Task: estimate the ωB97M-V//ωB97X-D3(BJ) result for gaseous SnCl3(dmae) (name: trichloro(2-dimethylaminoethoxo)tin).
Answer: O 2p character of the orbital vacated on vertical ionization 70 %, H 1s character of the orbital vacated on vertical ionization 14 %, C 2p character of the orbital vacated on vertical ionization 6 %, Cl 3p character of the orbital vacated on vertical ionization 6 % and root-mean-square orbital radius r_rms of the electron removed by vertical ionization 1.6 Å

Task: estimate the ωB97M-V//ωB97X-D3(BJ) result for gaseous AsOBr (name: bromooxoarsenic).
Answer: O 2p character of the orbital vacated on vertical ionization 55 %, Br 4p character of the orbital vacated on vertical ionization 29 %, As 4s character of the orbital vacated on vertical ionization 7 %, As 4p character of the orbital vacated on vertical ionization 7 % and root-mean-square orbital radius r_rms of the electron removed by vertical ionization 1.9 Å

Q: What does ωB97M-V//ωB97X-D3(BJ) give for gaseous HfF2(OH)2 (name: difluorodihydroxohafnium)?
A: The O 2p character of the orbital vacated on vertical ionization is 94 % and the root-mean-square orbital radius r_rms of the electron removed by vertical ionization is 1.9 Å.

Task: estimate the ωB97M-V//ωB97X-D3(BJ) result for gaseous Zn(dmae)2 (name: bis(2-dimethylaminoethoxo)zinc).
Answer: O 2p character of the orbital vacated on vertical ionization 74 %, H 1s character of the orbital vacated on vertical ionization 12 %, C 2p character of the orbital vacated on vertical ionization 5 %, N 2p character of the orbital vacated on vertical ionization 4 % and root-mean-square orbital radius r_rms of the electron removed by vertical ionization 1.9 Å

Task: estimate the ωB97M-V//ωB97X-D3(BJ) result for gaseous dioxane (name: 1,4-dioxane).
Answer: O 2p character of the orbital vacated on vertical ionization 64 %, C 2p character of the orbital vacated on vertical ionization 20 %, H 1s character of the orbital vacated on vertical ionization 12 % and root-mean-square orbital radius r_rms of the electron removed by vertical ionization 1.8 Å

Task: estimate the ωB97M-V//ωB97X-D3(BJ) result for gaseous Zr(NCO)(OMe)3 (name: (isocyanato)trimethoxozirconium).
Answer: O 2p character of the orbital vacated on vertical ionization 47 %, N 2p character of the orbital vacated on vertical ionization 44 % and root-mean-square orbital radius r_rms of the electron removed by vertical ionization 2.4 Å

Task: estimate the ωB97M-V//ωB97X-D3(BJ) result for gaseous CHF2OCH3 (name: difluoromethyl methyl ether).
Answer: O 2p character of the orbital vacated on vertical ionization 66 %, H 1s character of the orbital vacated on vertical ionization 14 %, C 2p character of the orbital vacated on vertical ionization 10 %, F 2p character of the orbital vacated on vertical ionization 9 % and root-mean-square orbital radius r_rms of the electron removed by vertical ionization 1.4 Å

Task: estimate the ωB97M-V//ωB97X-D3(BJ) result for gaseous AlH2(OMe) (name: dihydrido(methoxo)aluminium).
Answer: O 2p character of the orbital vacated on vertical ionization 49 %, H 1s character of the orbital vacated on vertical ionization 39 %, Al 3p character of the orbital vacated on vertical ionization 5 %, C 2p character of the orbital vacated on vertical ionization 4 % and root-mean-square orbital radius r_rms of the electron removed by vertical ionization 1.8 Å

Q: What does ωB97M-V//ωB97X-D3(BJ) give for gaseous MeCHO (name: acetaldehyde)?
A: The O 2p character of the orbital vacated on vertical ionization is 72 %, the H 1s character of the orbital vacated on vertical ionization is 13 %, the C 2p character of the orbital vacated on vertical ionization is 12 % and the root-mean-square orbital radius r_rms of the electron removed by vertical ionization is 1.3 Å.

Q: What does ωB97M-V//ωB97X-D3(BJ) give for gaseous Zn(OEt)2 (name: diethoxozinc)?
A: The O 2p character of the orbital vacated on vertical ionization is 74 %, the H 1s character of the orbital vacated on vertical ionization is 14 %, the C 2p character of the orbital vacated on vertical ionization is 6 % and the root-mean-square orbital radius r_rms of the electron removed by vertical ionization is 1.5 Å.

Q: What does ωB97M-V//ωB97X-D3(BJ) give for gaseous AcOnBu (name: butyl acetate)?
A: The O 2p character of the orbital vacated on vertical ionization is 85 %, the C 2p character of the orbital vacated on vertical ionization is 10 % and the root-mean-square orbital radius r_rms of the electron removed by vertical ionization is 1.4 Å.

Q: What does ωB97M-V//ωB97X-D3(BJ) give for gaseous InH2(OMe) (name: dihydrido(methoxo)indium)?
A: The O 2p character of the orbital vacated on vertical ionization is 75 %, the H 1s character of the orbital vacated on vertical ionization is 13 %, the C 2p character of the orbital vacated on vertical ionization is 5 %, the In 5p character of the orbital vacated on vertical ionization is 4 % and the root-mean-square orbital radius r_rms of the electron removed by vertical ionization is 1.3 Å.